trigonal HfZrNbS6 in #156, (0001) biaxial strain, ε = +2.4% by PBE+D3(BJ) → D(E) averaged from about 0.2 eV below to about 0.2 eV above EF 0.323 states/eV per atom, strain energy 11.71 meV per atom, direction-averaged in-plane stress σip (positive for tension) 3.782 GPa
orthorhombic Ag4Cu3Al in #25, under biaxial strain of +3% in the (100) plane, other dimensions fixed by r2SCAN meta-GGA → D(E) averaged from about 0.2 eV below to about 0.2 eV above EF 0.285 states/eV per atom, direction-averaged in-plane stress σip (positive for tension) 6.585 GPa
Mg3Cd in P63/mmc by PBE+SOC (remark: doubtful) → D(E) averaged from about 0.2 eV below to about 0.2 eV above EF 0.313 states/eV per atom
YCd3 in Fm-3m, at 3 GPa by optB88-vdW → D(E) averaged from about 0.2 eV below to about 0.2 eV above EF 0.334 states/eV per atom, average Fermi velocity 8.200 10⁵ m/s
CaCu5-type SrCu5 in #191, under biaxial strain of -3% in the (0001) plane, other dimensions fixed by DFT-LDA → D(E) averaged from about 0.2 eV below to about 0.2 eV above EF 0.471 states/eV per atom, strain energy 19.34 meV per atom, direction-averaged in-plane stress σip (positive for tension) -7.276 GPa
Ni6GeSi2 in P31m, on the lattice of Pd6GeSi2 by DFT-LDA (remark: doubtful) → D(E) averaged from about 0.2 eV below to about 0.2 eV above EF 0.357 states/eV per atom
hcp Zn in #194, external pressure of 2 GPa by DFT (PBEsol) → D(E) averaged from about 0.2 eV below to about 0.2 eV above EF 0.178 states/eV per atom, average Fermi velocity 14.52 10⁵ m/s, Tm 753.7 K [experimental value: Zn (P63/mmc) at ambient pressure: melting point 420 °C, or 693 K (approximate)]
hexagonal Sc2AlP3 in #187, external pressure of 10 GPa by DFT (PBEsol) → D(E) averaged from about 0.2 eV below to about 0.2 eV above EF 0.197 states/eV per atom
orthorhombic AuAgSn8 in #21, (001) biaxial strain, ε = +1.5% by DFT (PBEsol) (remark: doubtful) → D(E) averaged from about 0.2 eV below to about 0.2 eV above EF 0.483 states/eV per atom, strain energy 2.619 meV per atom
trigonal HfSi3C2Ge2 in #156 by r2SCAN+rVV10 → D(E) averaged from about 0.2 eV below to about 0.2 eV above EF 0.255 states/eV per atom
rock-salt NbC in #225 by r2SCAN meta-GGA → D(E) averaged from about 0.2 eV below to about 0.2 eV above EF 0.354 states/eV per atom, average Fermi velocity 8.450 10⁵ m/s
orthorhombic WAl2B2 in #44, with the lattice vectors of CrAl2B2 by DFT-LDA (remark: doubtful) → D(E) averaged from about 0.2 eV below to about 0.2 eV above EF 0.089 states/eV per atom
monoclinic In2P3 in #12, with the lattice vectors of Au2P3 by DFT (PBE) → D(E) averaged from about 0.2 eV below to about 0.2 eV above EF 0.391 states/eV per atom
Ti2CGe MAX phase by DFT (PBE) → D(E) averaged from about 0.2 eV below to about 0.2 eV above EF 0.414 states/eV per atom
tetragonal CuIn in #123, initialized in the P4/mmm phase by r2SCAN meta-GGA → D(E) averaged from about 0.2 eV below to about 0.2 eV above EF 0.320 states/eV per atom, average Fermi velocity 11.52 10⁵ m/s
orthorhombic PdRu3Si4 in #38 by DFT (PBE) → D(E) averaged from about 0.2 eV below to about 0.2 eV above EF 0.465 states/eV per atom
TiMoSe3Te, nanosheet by optB88-vdW → D(E) averaged from about 0.2 eV below to about 0.2 eV above EF 0.564 states/eV per atom
hexagonal Li2ZnVO4 in #187 by r2SCAN meta-GGA (remark: doubtful) → D(E) averaged from about 0.2 eV below to about 0.2 eV above EF 0.081 states/eV per atom
monoclinic Ge2In2STe4 in #8 by DFT-LDA → D(E) averaged from about 0.2 eV below to about 0.2 eV above EF 0.348 states/eV per atom
tetragonal Nb2CN in #129, ε_[001] = +1.5%, uniaxial by DFT (PBEsol) → D(E) averaged from about 0.2 eV below to about 0.2 eV above EF 0.434 states/eV per atom
Sn3Ge3Si4 in Imm2, +1.5% biaxial strain in the (001) plane, other dimensions held by DFT (PBEsol) → D(E) averaged from about 0.2 eV below to about 0.2 eV above EF 0.072 states/eV per atom, strain energy 5.071 meV per atom, direction-averaged in-plane stress σip (positive for tension) 2.055 GPa
rhombohedral Ta5Mo3 in #155 by DFT-LDA → D(E) averaged from about 0.2 eV below to about 0.2 eV above EF 1.070 states/eV per atom
NbSe2, nanosheet, ε_biax = +2.4% in plane by DFT (PBE) → D(E) averaged from about 0.2 eV below to about 0.2 eV above EF 0.969 states/eV per atom, strain energy 14.80 meV per atom, average in-plane stress (tensile positive) 2.615 N/m
RuRhCo2 in P3m1 by revTPSS → D(E) averaged from about 0.2 eV below to about 0.2 eV above EF 1.028 states/eV per atom, average Fermi velocity 3.643 10⁵ m/s, near-EF spin polarization -10.32 %, maximum site-projected spin moment 1.726 μB